DFT results

Compound, Space group, Case, Method, Remark, Result
CaAl2O7B2, "R-3c, no. 167", "La substitutional on Ca (La_Ca), at the defect's most favorable μ limit", r²SCAN with HSE06 band edges, -, formation energy with Fermi level in mid gap 0.15 eV
MgO (magnesium oxide), -, interstitial Ni (Ni_i), r²SCAN with HSE06 band edges, further charges may be stable, unpaired electrons (charge +2) 2; unpaired electrons (charge +1) 1; unpaired electrons (charge 0) 0.00
Au3CuSc2 (100) surface, "P4mm, no. 99", "top layer a half-occupied layer of ScAu2, then ScCuAu", r2SCAN, -, outer atoms move out from slab middle (Sc) -0.14 Å
Sn5Ir6B2, "P-62m, no. 189", "neutral Ir-site vacancy (V_Ir), Ir-rich growth conditions", r2SCAN, -, unrelaxed formation energy 1.66 eV; change of net moment 0.0 μB
BaZrO3 (barium zirconate), "I4/mcm, no. 140", "(110) facet, top layer ZrO2, then BaO, from the bulk band edges", HSE06, -, ionization potential 6.30 eV
Mg3Se2S, Cc, "(010) surface, ending in Mg2SeS over Mg2SeS, from the bulk band edges", r²SCAN+rVV10, -, ionization potential 6.60 eV
sinoite (disilicon dinitride oxide), -, La substitutional on Si (La_Si), r²SCAN with HSE06 band edges, further charges may be stable, unpaired electrons (charge 0) 1; unpaired electrons (charge -1) 0.00
NiBr2 (nickel bromide), "R-3m, no. 166", -, r²SCAN+U+rVV10, -, exfoliation energy 14.5 meV/Å²; exfoliation energy 56 meV/atom; layer ionisation energy 6.97 eV; layer electron affinity 4.46 eV